Computed values

transition-state theory on rev-vdW-DF2//r2SCAN+rVV10 predicts that tetrakis(dimethylamido)hafnium adsorbed on a full inhibitor layer of 3-hexyne (bound by hexyne + H* → C6H11*; 3.1 per nm²) on TiN(111) covered by a complete O layer continuing the N sublattice, with H on one third of the O atoms (1.62 nm² cell, gas at 10 Pa) (remark: not checked against measurements; with estimated vibrations) has a log10 of the equilibrium fractional coverage by the intact molecule at 250 °C, ignoring reactions of -10.3.
transition-state theory on rev-vdW-DF2//r2SCAN+rVV10 predicts that diethylzinc adsorbed on a full inhibitor layer of butanethiol (bound by BuSH + OH* → C4H9S* + H2O; 3.3 per nm²), less one molecule per cell, on amorphous HfO₂ with 6.7 OH/nm² (1.19 nm² cell, gas at 10 Pa) (remark: not checked against measurements; one patch of a glass that a learned potential made; with estimated vibrations) has a log10 of the equilibrium fractional coverage by the intact molecule at 250 °C, ignoring reactions of -8.5.